Computed values

formula	functional	remark	barrier height from the adsorbed reactant to the transition state [eV]
the reaction CH2CHCHC* → CHCHCHC* + H* on Al-terminated γ-TiAl(110)	rev-vdW-DF2	this method missed its lab check	0.59